| Compound | Symmetry | Case | Method | Remark | Result |
|---|---|---|---|---|---|
| ordered Mo0.375W0.625 | No. 5 | - | SevenNet-l3i5 (machine-learned potential) | - | softest optical mode frequency at q = 0 (negative if unstable) 104.2 1/cm |
| Mg2CdZnO4 | No. 115 | - | DFT (r2SCAN) | - | hole effective mass (harmonic mean over directions) 0.864 m₀ |
| In4GeO8 | No. 12 | - | MACE-MPA-0 (machine-learned potential) | - | Voigt–Reuss–Hill shear modulus 40.76 GPa; Young's modulus E in the Hill approximation 103.8 GPa; Hill-averaged Poisson ratio 0.274; longitudinal sound velocity vl (polycrystalline) 4.686 km/s; polycrystalline shear wave velocity 2.615 km/s; Debye temperature from elastic constants 358.4 K |
| LaLuCu2O2Se2 | No. 99 | - | MACE-MPA-0+D3(BJ) (machine-learned potential) | - | formation enthalpy -2.08 eV per atom |
| SrMg2Zr2O7 | No. 44 | - | MACE-MPA-0 (machine-learned potential) | - | volume 13.4 Å³/atom |
| BaSrAg4Ge2Si2 | Amm2 | +4.5% biaxial strain in the (001) plane, other dimensions held | mBEEF | - | theoretical VBM–CBM gap 0.00 eV |
| HfWN | P31m | - | DFT (PBEsol) | without LO-TO splitting | ω_max(Γ) 639 1/cm |
| SrMgPdGe2 | No. 119 | +3% [100]/[001] shear strain | DFT (PBEsol) | - | softest optical mode frequency at q = 0 (negative if unstable) 87.47 1/cm |